First-principles data

With GGA-PBEsol, we obtain for the band of the Si-O stretch of OH bonded to Hf and Si (mixed with the motion of the slab's own bonds; one mode per cell) at the reacting site after the step Hf-O-H* + SiH3(NiPr2) → Hf-O-SiH3* + HNiPr2 (earlier: HfCl4 binds at O-H and loses Cl as HCl, then H2O replaces the grafted group's Cl with OH, releasing HCl (three times)) on alpha-cristobalite SiO₂ (101) surface carrying 4.9 × 10¹⁴ single silanols/cm² (supercell cross-section 1.6 nm²) (remark: such values missed their lab check in r2SCAN+rVV10; the product may have lower forms) a harmonic wavenumber of 823 cm^-1. Calculations on the band of the symmetric Si-H stretch of SiH3 bonded to Ge (2 modes per cell) at the reacting site after the step Si2H6(g) → SiH3* + SiH3* (at neighbouring atoms of two dimers in one row (bare Ge and bare Ge)) on otherwise H-covered Si(001)-2×1 (2.4 nm² cell) with GGA-PBEsol (remark: the product may have lower forms) yield an intensity-weighted ⟨ν̃_harm⟩ of 2127 cm^-1. With r2SCAN meta-GGA, we obtain for the (C(Si)–C(N)) defect complex in β-trisilicon tetranitride (#176) (charge +1, C1 symmetry, local vibrational mode: the 4th highest of 4, in a phonon gap) (remark: its lab check passed, but had no case like this; the structure may be metastable in r2SCAN; may lie within the host's longitudinal optical band) a harmonic wavenumber of 760 cm^-1. Calculations on C on O's site next to interstitial H in monoclinic HfO2 (P21/c) (charge +3, at a 3-fold site of O, C1 symmetry, local vibrational mode: the 2nd highest of 5, a bend or wag of H across its bond to C) with PBEsol at r²SCAN's lattice yield a harmonic wavenumber of 1229 cm^-1. With r2SCAN meta-GGA, we obtain for interstitial H next to interstitial H in alpha-Al2O3 (R-3c) (charge +2, C1 symmetry, local vibrational mode: the 3rd highest of 6, a bend or wag of H across its bond to O) a harmonic wavenumber of 1277 cm^-1, a harmonic vibrational frequency of the doubly deuterated defect (both H → D) of 940 cm^-1 and a harmonic frequency ω with an O atom 0.99 Å away from the defect's H labeled as ¹⁸O instead of ¹⁶O of 1274 cm^-1. With HSE06 at r²SCAN's lattice, we obtain for the (Hᵢ–P(N)) defect complex in gallium mononitride (GaN) (charge -1, Cs symmetry, local vibrational mode: the highest of 3, mainly a stretch of Ga-H) a harmonic wavenumber of 1801 cm^-1. With r2SCAN meta-GGA, we obtain for the (Si(C)–C(Si)) defect complex in 4H-carborundum (4H polytype, charge 0, Cs symmetry, local vibrational mode: the highest of 4) (remark: may lie within the host's longitudinal optical band) a harmonic wavenumber of 981 cm^-1 and a harmonic frequency with the defect's ²⁸Si replaced by ³⁰Si of 979 cm^-1. With HSE06 hybrid DFT, we obtain for a P(Ge) center in germanium (Ge) (at the measured lattice, charge +1, Td symmetry, local vibrational mode: the only one, 3-fold degenerate) a harmonic frequency calculated in the 64-atom host supercell with one k-point of 345 cm^-1.